First-principles data

formula  system  method  breaking C-H bond distance at the TS [angstrom]  modulus of the imaginary harmonic frequency of the transition structure on a rigid slab [cm^-1]  net Bader charge of the adsorbate at the transition state [e]  ZPE correction to the forward barrier [eV]
bond scission of adsorbed CCCHO that gives CCCO* and H* on rhodium (100)  -  rev-vdW-DF2  1.41  462  -0.60  -0.19
loss of one H atom from adsorbed (CH3)2NNH2 to the Ru(0001) surface, leaving CH3N(CH2)NH2* and H*, at an oxygen precoverage of 9.8 atoms per nm²  A = 1.02 nm²  rev-vdW-DF2  1.92  226  0.58  -0.19